Computed values

At the r2SCAN level, CaIr3Sn2 [P6/mmm] shows a ρλ along the worst axis of 36.4 ×10⁻¹⁶ Ω m².